DFT results

* ruthenium aluminide in Pm$\bar{3}$m, randomly placed Si atoms on Al sites, Al-site fraction 12%, overall site fraction 6.1/100: DFT (PBEsol) typical Si–Si nearest-neighbor distance 3.79 Å, typical nearest-neighbor distance from Si to Al 2.96 Å, typical nearest-neighbor distance from Si to Ru 2.50 Å, typical Al–Al nearest-neighbor distance 2.94 Å, typical nearest-neighbor distance from Al to Ru 2.56 Å, typical Ru–Ru nearest-neighbor distance 2.91 Å